Calculated properties

When manganese at an interstitial site in CoSi2 (space group Fm-3m) is calculated with optB86b-vdW on r²SCAN geometries (remark: not checked against measurements), the heat of solution of Mn from bulk manganese is -0.57 eV.
When a single Ru interstitial in amorphous SiOₓ, x = 1.5 (charge +1, Fermi level at mid-gap, mean over cells' lowest sites) is calculated with DD-PBE0 on r²SCAN geometries (remark: not checked against measurements; the glass is a bond-switching model), the incorporation energy relative to an isolated Ru atom is -2.32 eV.